## BeZnO2 [Pna21]
HSE06 results
calculated smallest valence-to-conduction band separation at the same k-point: 4.76 eV

## SbAsS3 [Pnma]
HSE06 results
calculated smallest valence-to-conduction band separation at the same k-point: 2.02 eV
calculated SOC-corrected band gap: 1.87 eV
experiment: SbAsS3 (amorphous): optical gap = 1.93 eV (film, 298 K, indirect allowed Tauc fit, as-prepared, optical transmission)

## Bi2CaO4 [P42/mbc]
HSE06 results
calculated smallest valence-to-conduction band separation at the same k-point: 3.75 eV

## Ba4LaB3O9Te [C2221]
r²SCAN+rVV10 results
calculated smallest valence-to-conduction band separation at the same k-point: 3.58 eV

## Ca4Sb6O13 [Amm2]
HSE06 results
calculated smallest valence-to-conduction band separation at the same k-point: 2.90 eV
calculated SOC-corrected band gap: 2.86 eV
density: 4.99 g/cc
formation energy ΔEcp relative to the most competing phases: 56 meV/atom

## La2BeO4 [P-6m2]
HSE06 results
calculated smallest valence-to-conduction band separation at the same k-point: 3.47 eV

## SnGeTeSe [P63mc]
HSE06 results
calculated smallest valence-to-conduction band separation at the same k-point: 0.51 eV
calculated SOC-corrected band gap: 0.00 eV

## Hg2AsCl [Pmma]
r²SCAN+rVV10 results
calculated smallest valence-to-conduction band separation at the same k-point: 0.54 eV

## AlY3Si5ON10 [P2]
r²SCAN0 results
calculated smallest valence-to-conduction band separation at the same k-point: 5.38 eV
calculated SOC-corrected band gap: 5.29 eV
density: 4.13 g/cc
formation energy ΔEcp relative to the most competing phases: 119 meV/atom

## SrPdO3 [Pbca]
HSE06 results
calculated smallest valence-to-conduction band separation at the same k-point: 3.52 eV

## WO3 [Ima2]
HSE06 results
calculated smallest valence-to-conduction band separation at the same k-point: 3.08 eV
experiment: WO3 (P21/c): smallest direct gap = 3.5 eV (direct optical gap, photoelectrochemical)

## BiVO4 [P21/m]
HSE06 results
calculated smallest valence-to-conduction band separation at the same k-point: 4.17 eV

## ZnBeSi2As4 [Pc]
HSE06 results
calculated smallest valence-to-conduction band separation at the same k-point: 1.55 eV

## As2Se3 [P-1]
HSE06 results
calculated smallest valence-to-conduction band separation at the same k-point: 2.25 eV
calculated SOC-corrected band gap: 1.92 eV
experiment: As2Se3 (amorphous): optical gap = 1.73 eV (optical absorption and reflectivity); As2Se3 (phase not stated): smallest direct gap = 2.0 eV (single crystal, 300 K, optical absorption)

## BaB4N5H [P21/c]
HSE06 results
calculated smallest valence-to-conduction band separation at the same k-point: 3.78 eV

## Zn16S17 [C2]
HSE06 results
calculated smallest valence-to-conduction band separation at the same k-point: 2.73 eV
density: 3.98 g/cc
formation energy ΔEcp relative to the most competing phases: 67 meV/atom